Crystal	Symmetry	Method	CIE 1976 lightness	CIELAB a*	b* value	C*
NiAuAl4	P4/mmm, #123	r2SCAN meta-GGA	72	33	6	33
Sc2Ir2Ga3	C2/m, #12	r2SCAN meta-GGA	73	4	0.00	4
YAgZn2	Fm-3m, #225	r2SCAN meta-GGA	75	10	10	14
Ti3TaS8	R-3m, #166	r2SCAN+rVV10	71	-3	23	24
ZnSc4Se2S	P2/m, #10	r2SCAN meta-GGA	70	1	7	7
Pt9Sn2Ge	P4/mmm, #123	r2SCAN meta-GGA	83	-3	1	3
PdCuAl2	Fm-3m, #225	r2SCAN meta-GGA	80	-2	0.00	2
SrPtGaGe2	I-4m2, #119	r2SCAN meta-GGA	79	0.00	2	2
Co8IrS8	Fm-3m	r2SCAN meta-GGA	80	-3	2	4
Cr5N6	P63/mcm	r2SCAN meta-GGA	75	-1	2	2
Ba2Zn15Al2	R-3m, #166	r2SCAN meta-GGA	89	0.00	0.00	0.00
ZrNb2Mo2	Cmcm, #63	r2SCAN meta-GGA	81	1	4	4
Ti4ZnAl5	P4/m, #83	r2SCAN meta-GGA	77	0.00	4	4
CaCuZn6	P4/mmm	r2SCAN meta-GGA	92	2	4	5
Y2Mg5	Ibam	r2SCAN meta-GGA	84	1	12	12
YAu6Ga	C2/m, #12	r2SCAN meta-GGA	85	0.00	8	8
ScZrAs2	I41/amd	r2SCAN meta-GGA	67	-1	-4	4
Yb2IrIn8	P4/mmm, #123	r2SCAN meta-GGA	86	-1	0.00	1
PdTe2	C2/m	r2SCAN+rVV10	84	0.00	5	5
Ag5PSe6	C2/m, #12	r2SCAN meta-GGA	62	2	-4	5
SrLaIn4	Imm2, #44	r2SCAN meta-GGA	80	1	0.00	1
Mg2Au2Zn	P4/mbm, #127	r2SCAN meta-GGA	94	1	5	5
SrLa2Pt	R3m, #160	r2SCAN meta-GGA	79	0.00	8	8
Ca2Ni4GeSi	P-3m1, #164	r2SCAN meta-GGA	73	7	-5	9
Sr2YPt4Ge3	P-4m2, #115	r2SCAN meta-GGA	73	-2	4	4
Sr2PdCuSb2	P-6m2, #187	r2SCAN+rVV10	69	1	-2	2
Ta5Ir4Pd	P4/mmm	r2SCAN meta-GGA	75	-2	-6	6
LaPt2Ga2	P4/nmm	r2SCAN meta-GGA	77	4	5	7
Ca2RuGe2	C2/m, #12	r2SCAN meta-GGA	71	2	-2	3
Ca7Mg	I4/mmm, #139	r2SCAN meta-GGA	90	-1	8	8
Cu3Zn	P63/mmc, #194	r2SCAN meta-GGA	91	0.00	12	12
Sc4Rh2PdZn	R-3m, #166	r2SCAN meta-GGA	71	2	14	14